Computed values

Task: estimate the DFT (r2SCAN) result for the (10-1) facet of Ti₂HfO₆ (C2/m, monoclinic).
Answer: ionization potential 7.22 eV

Task: estimate the HSE06 fit to orders result for βII-lithium iron silicate (transition: Néel).
Answer: θCW (HSE06, fit to magnetic configurations) -20 K
When Li2FeSiO4 (Pmn21) is measured, the Curie-Weiss temperature is -93.5 K (Pmn21).

Q: What does r²SCAN+rVV10 give for the (11-2) surface of In2Sn (C2/m)?
A: The surface energy σ is 0.42 J/m².

Q: What does anisotropic Eliashberg theory in PBEsol give for Ti₂CN (R-3m, rhombohedral)?
A: The superconducting transition temperature from anisotropic Eliashberg theory is 1.8 K.

Task: estimate the DFT (PBEsol) result for Rb₃Ta(O₂)₄ (rubidium tetraperoxotantalate) (I-42m, tetragonal).
Answer: total magnetic moment per atom 0.00 Bohr magnetons per atom

Q: What does strained cells' levels (r²SCAN, without spin-orbit coupling) give for chalcopyrite AGSe?
A: The deformation potential E_def of the valence band is 2.5 eV.

Q: What does DFT (r2SCAN) give for the (110) facet of AlBeTa₄ (P4/mcc, tetragonal)?
A: The surface energy σ is 2.99 J/m².

Q: What does r²SCAN+U give for VDy₂O₅ (P2₁/c, monoclinic)?
A: The cell volume per atom is 13.4 Å³/atom.

Task: estimate the DFT (r2SCAN) result for Li2CuSb (F-43m).
Answer: electronic contribution to the dielectric constant from r2SCAN 14.66

Task: estimate the DFT (r2SCAN) result for Cu₅RbS₃ (Pmma, orthorhombic).
Answer: total magnetic moment per atom 0.00 Bohr magnetons per atom

Q: What does HSE06 with spin-orbit coupling where it matters, at 300 K give for beta-Y2Si2O7 (C2/m)?
A: The density of states effective mass of holes calculated with the HSE06 hybrid functional is 4.28 m₀.

Q: What does DFT (r2SCAN) give for Ga₃CdBa (I-4m2, tetragonal)?
A: The formation enthalpy is -0.45 eV per atom.

Task: estimate the HSE06, with r²SCAN's spin-orbit correction result for stannite ZnCu₂SiTe₄ (I-42m, tetragonal).
Answer: calculated bandgap of the photodiode absorber 0.95 eV

Q: What does DFT (r2SCAN) give for the (100) surface of HoRh2P2 (P4/nmm)?
A: The WF is 4.24 eV.

Task: estimate the DFT (r2SCAN) result for the (031) surface of TbPO4 (P21/c).
Answer: surface energy σ 0.84 J/m²

Q: What does r²SCAN0 give for YRb₃F₆ (P2₁/c, monoclinic)?
A: The total magnetic moment per atom is 0.00 Bohr magnetons per atom.

Q: What does hybrid DFT (HSE06) give for MnVO4 (Cmcm)?
A: The formation enthalpy is -2.17 eV per atom.

Q: What does G0W0@r²SCAN give for BeRuMo (Ima2, orthorhombic) (start: r²SCAN)?
A: The G0W0 quasiparticle weight at the Fermi level (r2SCAN starting point) is 0.71, the G0W0 band narrowing at the Fermi level (r2SCAN starting point) is 2 % and the occupied bandwidth from G₀W₀ on top of r²SCAN is 8.67 eV.

Q: What does DFT (r2SCAN) give for Pt3SnBi2 (Cmcm)?
A: The elastic shear modulus is 35 GPa and the Young's modulus E is 95 GPa.

Q: What does r²SCAN+rVV10, from the optical spectrum give for ordered ErTe₀.₅Se₀.₅ (R-3m, rhombohedral)?
A: The intraband plasma energy ħω_p is 3.38 eV.

Task: estimate the DFT (r2SCAN) result for ScMg2Al (Pmmm).
Answer: formation enthalpy -0.20 eV per atom

Q: What does DD-r²SCANH with spin-orbit coupling give for SrLu₂O₄ (strontium lutetium oxide) (Cmcm, orthorhombic)?
A: The offset of the lowest direct gap above the band gap computed with DD-r²SCANH is 0.12 eV.

Q: What does strained cells' levels (r²SCAN, without spin-orbit coupling) give for BiLa₃S₆ (R-3, rhombohedral)?
A: The deformation potential E_def of the valence band is 0.4 eV.

Task: estimate the DFT (r2SCAN) result for TaZr₄N₄ (I4/m, tetragonal).
Answer: bulk modulus B 244 GPa

Task: estimate the r²SCAN+U result for the (100) surface of Cr2P4O13 (P21/c).
Answer: surface energy σ 0.87 J/m²

Q: What does DFT (r2SCAN) give for Ti4GeSb2 (I4/mcm)?
A: The theoretical density is 6.33 g cm⁻³, the decomposition energy ΔEd (compound minus competing phases) is 39 meV/atom, the atomization energy per atom is 4.57 eV per atom and the electronic density of states at the Fermi level N(EF) is 0.77 per eV per atom.

Q: What does DFT (r2SCAN) give for Bi₂Pd₃ (Ibam, orthorhombic)?
A: The cell volume per atom is 20.6 Å³/atom.

Task: estimate the hybrid DFT (HSE06) result for ZnLi₂SiTe₄ (I-42m, tetragonal).
Answer: calculated electronic band gap 1.80 eV

Q: What does DFT (r2SCAN) give for Ga₂BiS₄ (P4/nnc, tetragonal)?
A: The BTE-calculated LTC along the a axis at 300 K using r2SCAN is 3.20 W/(m·K), the κph(300 K) parallel to b from the Peierls–Boltzmann equation at the r²SCAN level is 3.20 W/(m·K), the lattice thermal conductivity along [001] at 300 K obtained by solving the BTE with r2SCAN force constants is 7.33 W/(m·K), the cutoff MFP giving half of the total lattice thermal conductivity at 300 K by the BTE with the r2SCAN meta-GGA is 58.5 nm, the lattice contribution to the thermal conductivity at 300 K (directional average, single isotope per element, r2SCAN + BTE) is 4.65 W/(m·K) and the four-phonon contribution to the total scattering rate of heat-carrying phonons at 300 K (BTE, r2SCAN) is 7.8 %.

Task: estimate the r²SCAN+rVV10 result for InCd₂CuS₄ (I-42m, tetragonal).
Answer: hardening of the highest Raman-active phonon for 1% linear compression 11.7 cm⁻¹

Q: What does DFT (r2SCAN) give for Sn₃Mg₅K₂ (I4/mmm, tetragonal)?
A: The elastic shear modulus is 11 GPa and the Young's modulus E is 29 GPa.

Task: estimate the AMSET, without screening, in r²SCAN with spin-orbit coupling result for GaLa₃O₆ (Cmc2₁, orthorhombic) (temperature: 900, carriers: electrons, doping: 19).
Answer: μn at 900 K from AMSET 2 cm²/(V s), thermoelectric power from AMSET for 10¹⁹ electrons/cm³ at 900 K -373 uV/K and AMSET power factor at 900 K and optimal electron doping 0.7 μW/(cm K²)